the transition state for diffusion of O into the Ru/Si-terminated CsCl-type RuSi(110) surface, the most weakly bound atom of an adsorbed layer of 9.6 O atoms/nm² (7 per cell), with the others left on the surface, between its most stable site on the surface and that up to 2.15 Å deep | rev-vdW-DF2 (remark: the layer reconstructs the surface, and other reconstructions may be lower; a whole plane shifted sideways, so it may depend on the slab's size; the saddle leads to a state with another adatom moved) | Δz of O from the topmost clean-surface atoms (positive outward): 0.21 angstrom | nearest-neighbor O–Si distance: 1.76 angstrom | nearest-neighbor O–Ru distance: 2.13 angstrom | distance d_O–O to the nearest neighbouring O of the overlayer: 2.33 angstrom | atoms-in-molecules (AIM) charge of oxygen: -1.47 e
transition state of oxygen in-diffusion at the Co–Si-terminated CoSi2(110) surface, between the most favorable site in the first 2.15 Å below the surface and the most favorable one 2.15–4.3 Å down, 1.2 O atoms/nm² | rev-vdW-DF2 | Δz of O from the topmost clean-surface atoms (positive outward): -1.64 angstrom | nearest-neighbor O–Si distance: 1.72 angstrom | nearest-neighbor O–Co distance: 1.89 angstrom | atoms-in-molecules (AIM) charge of oxygen: -1.54 e
TS for inward diffusion of O at Al-terminated Al3Ti(110), O overlayer of areal density 5.7 nm⁻² (4 atoms per cell), most weakly held atom between its optimal sites on the surface and no more than 2.15 Å beneath it, remainder left adsorbed | rev-vdW-DF2 (remark: the highest saddle may be that of a move along the surface; the saddle leads to a state with another adatom moved) | Δz of O from the topmost clean-surface atoms (positive outward): 0.24 angstrom | distance d_O–O to the nearest neighbouring O of the overlayer: 2.54 angstrom
O absorbed interstitially just under the Al-terminated NiAl(100) surface, areal oxygen concentration 1.5 nm⁻², lowest-energy configuration with the atom 2.15–4.3 Å below the surface | rev-vdW-DF2 | Δz of O from the topmost clean-surface atoms (positive outward): -3.36 angstrom | nearest-neighbor O–Al distance: 1.75 angstrom | nearest-neighbor O–Ni distance: 1.98 angstrom | atoms-in-molecules (AIM) charge of oxygen: -1.52 e
transition state of oxygen in-diffusion at the Si–Ti-terminated TiSi(210) surface, axes b < c < a, 1.0 O atoms/nm², between its most stable site up to 2.15 Å deep and that 2.15 to 4.3 Å deep | rev-vdW-DF2 | Δz of O from the topmost clean-surface atoms (positive outward): -3.02 angstrom | nearest-neighbor O–Si distance: 1.72 angstrom | nearest-neighbor O–Ti distance: 1.93 angstrom | atoms-in-molecules (AIM) charge of oxygen: -1.49 e
interstitial oxygen impurity just beneath the (111) face of iridium, weakest-bound of 9 O_ads per cell (15.5 nm⁻²) taken to its lowest-energy O_sub site ≤ 2.15 Å deep, the rest remaining O_ads | rev-vdW-DF2 (remark: metastable, as a structure with a displaced host atom lies lower) | Δz of O from the topmost clean-surface atoms (positive outward): -0.53 angstrom | nearest-neighbor O–Ir distance: 1.94 angstrom | distance d_O–O to the nearest neighbouring O of the overlayer: 2.56 angstrom | atoms-in-molecules (AIM) charge of oxygen: -0.88 e
transition state for O penetration into the Rh(100) surface, between the most favorable site in the first 2.15 Å below the surface and the most favorable one 2.15–4.3 Å down, 1.7 O atoms/nm² | rev-vdW-DF2 (remark: the saddle leads to a state with a displaced host atom) | Δz of O from the topmost clean-surface atoms (positive outward): -1.83 angstrom | nearest-neighbor O–Rh distance: 1.91 angstrom | atoms-in-molecules (AIM) charge of oxygen: -0.80 e